According to r2SCAN-D4//ωB97X-D3(BJ), gaseous ZrCl4(PMe3) (name: tetrachloro(trimethylphosphine)zirconium) (remark: not checked against measurements) has a VIE of 8.94 eV, an adiabatic ionization potential of 8.17 eV, a vertical electron affinity EA_v of 0.74 eV, an AEA of 1.22 eV and an anion vertical electron detachment energy (VEDE) of 1.53 eV.

At the r2SCAN-D4//ωB97X-D3(BJ) level, gaseous SeEt2 (name: diethylselenium) (remark: this method's mean absolute error is over its lab check's limit) shows a VIE of 7.98 eV.

At the ωB97M-V//ωB97X-D3(BJ) level, gaseous YI2 (name: yttrium diiodide) (remark: not checked against measurements) shows a VIE of 6.53 eV, an adiabatic ionization potential of 6.49 eV and an AEA of 1.83 eV.

At the PBE0-D3(BJ)//ωB97X-D3(BJ) level, gaseous GaFBr (name: bromofluorogallium) (remark: not checked against measurements) shows a VIE of 9.55 eV, an adiabatic ionization potential of 8.47 eV, a vertical electron affinity EA_v of 2.38 eV, an AEA of 2.94 eV and an anion vertical electron detachment energy (VEDE) of 3.42 eV.

According to CCSD(T)//ωB97X-D3(BJ), gaseous BH(NEtMe) (name: (ethylmethylamido)hydridoboron) (remark: not checked against measurements) has a VIE of 7.43 eV and an adiabatic ionization potential of 6.22 eV.

According to PBE0-D3(BJ)//ωB97X-D3(BJ), gaseous NbF (name: niobium monofluoride) (remark: not checked against measurements) has a VIE of 7.46 eV, an adiabatic ionization potential of 7.38 eV and a vertical electron affinity EA_v of 0.72 eV.

At the ωB97M-V//ωB97X-D3(BJ) level, gaseous Hf(OtBu)2 (name: bis(tert-butoxo)hafnium) (remark: not checked against measurements) shows a VIE of 6.43 eV, an adiabatic ionization potential of 6.04 eV, an AEA of 0.15 eV and an anion vertical electron detachment energy (VEDE) of 0.36 eV.

According to CCSD(T)//ωB97X-D3(BJ), gaseous HfCl(NH3) (name: amminechlorohafnium) (remark: not checked against measurements) has a VIE of 5.97 eV, an adiabatic ionization potential of 5.91 eV and a vertical electron affinity EA_v of 0.19 eV.

According to r2SCAN-D4//ωB97X-D3(BJ), gaseous SnMe2Br2 (name: dibromodimethyltin) (remark: not checked against measurements) has a VIE of 9.38 eV, an adiabatic ionization potential of 9.23 eV, an AEA of 1.43 eV and an anion vertical electron detachment energy (VEDE) of 2.76 eV.

At the B2GP-PLYP-D3(BJ)//ωB97X-D3(BJ) level, gaseous AuMe(PH3) (name: methyl(phosphine)gold) (remark: not checked against measurements) shows a VIE of 8.78 eV and an adiabatic ionization potential of 8.41 eV.

At the CCSD(T)//ωB97X-D3(BJ) level, gaseous Se(NEtMe)(OH) (name: (ethylmethylamido)(hydroxo)selenium) (remark: not checked against measurements) shows a VIE of 8.59 eV, an AEA of 0.25 eV and an anion vertical electron detachment energy (VEDE) of 1.77 eV.

At the ωB97M-V//ωB97X-D3(BJ) level, gaseous Ru(acac)(cod) (name: (acetylacetonato)(1,5-cyclooctadiene)ruthenium) (remark: not checked against measurements) shows a VIE of 6.79 eV, an adiabatic ionization potential of 6.48 eV, a vertical electron affinity EA_v of 0.91 eV, an AEA of 1.08 eV and an anion vertical electron detachment energy (VEDE) of 1.16 eV.